According to HSE06 on r2SCAN geometries, an H atom (of a hydroxyl; nearest O at 0.973 and 2.14 Å; its O has Ga at 1.89 Å (which has 4 O), Zn at 2.02 Å (4 O)) at interstitial H (charge +1; as a hydroxyl; nearest metals Ga at 2.4 Å, Zn at 2.5 Å, Ga at 2.7 Å, Ga at 3.4 Å and Zn at 3.5 Å) in low-density amorphous structure of InGaZnO4 at 5.24 grams per cubic centimetre (remark: such values missed their lab check, which had only other elements; a learned potential made the glass) has a ²H quadrupole coupling constant C_Q of 0.276 MHz and a ηQ of 0.06.